Formula; System; Theory; Remark; Δr_max (host atoms) [Å]; Lattice distortion energy of the host [eV]
fluorine interstitial in the subsurface region of NiAl(100) (Al-terminated); 1.5 F atoms/nm², lowest-energy site within 2.15 Å below the surface; rev-vdW-DF2; -; 1.18; 1.36
Mo/Si-terminated tetragonal MoSi2(110) surface with subsurface interstitial Cl; Cl areal density 1.9 nm⁻², energetically preferred site between 2.15 and 4.3 Å deep; rev-vdW-DF2; metastable, as a structure with a displaced host atom lies over 1 eV lower; 1.06; 5.67